Calculated properties

Task: estimate the rev-vdW-DF2 result for the ligand-loss step Al(CH<sub>3</sub>CH(CH<sub>2</sub>)CH<sub>3</sub>)3F(ad) → Al(CH<sub>3</sub>CH(CH<sub>2</sub>)CH<sub>3</sub>)2F(ad) + CH<sub>3</sub>CH(CH<sub>2</sub>)CH<sub>3</sub>(ad) on the Al-terminated RuAl(100) slab (remark: this method missed its lab check; only an estimate, as no saddle converged).
Answer: forward activation barrier from the adsorbed reactant 0.94 eV

Q: What does hybrid DFT (HSE06) give for the N–N complex (NO–NO) in monoclinic HfO<sub>2</sub> (charge +1, spin 1/2, on the O site with 3 Hf at a mean 2.08 Å and the O site with 3 Hf at a mean 2.08 Å, about C1 symmetry, nucleus: Hf with 6 O at 2.06 to 2.27 Å and 1 N at 2.20 Å, 3.01 Å from the atom with the most spin) (remark: the isotropic part lacks core polarization)?
A: The isotropic hyperfine coupling constant of ¹⁷⁷Hf is 88.5 MHz and the axial part (A∥ − A<sub>iso</sub>)/2 of the ¹⁷⁷Hf hyperfine tensor is 5.69 MHz.

Q: What does DFT-PBEsol give for wurtzite Al<sub>0.75</sub>Sc<sub>0.25</sub>N containing 16.7 at.% lanthanum relative to total cations (cell and ions relaxed to zero stress, single Al<sub>28</sub>Sc<sub>12</sub>La<sub>8</sub>N<sub>48</sub> SQS cell) (remark: the same calculation in r2SCAN+rVV10 missed its lab check)?
A: The square of the thickness-mode electromechanical coupling factor k<sub>t</sub> is 13.7 %.

Task: estimate the rev-vdW-DF2 result for OH adsorbed on the O-precovered Al-terminated θ-CuAl<sub>2</sub>(001) surface (13.7 O atoms/nm²) (slab cell with a surface area of 1.46 nm²) (remark: the surface itself rearranges; the layer rearranges into a lower form than its reference; the layer has a lower arrangement that the search missed; may include a further rebuilding of the surface).
Answer: minimum adsorbate–surface O–Al distance 1.90 Å and O–H bond length in the adsorbate 0.97 Å

Q: What does r²SCAN+rVV10 give for SiH2 adsorbed on bare α-Al2O3(0001) (coverage 0.73 per nm², intact) (remark: at best metastable, as a reacted form is lower in r2SCAN+rVV10)?
A: The surface preparation energy (distortion to the adsorption geometry) is 1.17 eV, the deformation energy of the adsorbate is 0.13 eV, the interaction energy (E<sub>int</sub>) of the distorted fragments, adsorbate and surface is -3.81 eV, the adsorption energy contribution from nonlocal vdW correlation is -0.19 eV, the zero-point vibrational energy difference upon adsorption is 0.17 eV and the highest harmonic vibrational frequency of the adsorbate is 2199 cm⁻¹.

Task: estimate the PBE0-D3(BJ) result for the gas-phase reaction BMe3 + NH3 → BMe2(NH2) + CH4 (remark: not checked against measurements; the barrier from the reactants' complex may be much higher).
Answer: ΔH^‡ at 298 K for one step, referenced to isolated reactants 79.3 kJ/mol and activation entropy at 298 K and 1 bar for a single step, relative to separated reactants -169 J/(mol K)

Task: estimate the PBE0-D3(BJ)//ωB97X-D3(BJ) result for the dissociation of IrF<sub>2</sub>Cl<sub>2</sub> into IrF<sub>2</sub>Cl and Cl in the gas phase (remark: not checked against measurements).
Answer: D_0 2.67 eV

Task: estimate the rev-vdW-DF2 on r²SCAN+rVV10 geometries result for the reaction Ga-O + H2O → Ga-OH + H-O of one molecule with one Ga-O bond in amorphous-phase Ga<sub>2</sub>O<sub>3</sub> (representative scissile bond of 1.84 Å, attacked Ga center 5-fold coordinated by O, departing O 3-fold by Ga, angled 99° and 129° from that bond) (remark: the same calculation in r2SCAN+rVV10 missed its lab check on reaction energies; a learned potential made the glass; other bonds change too; the search is unsure in glasses with a metal; the attacked bond doesn't fully break).
Answer: reaction energy relative to the gas-phase molecule and the pristine glass (negative = exothermic) -0.17 eV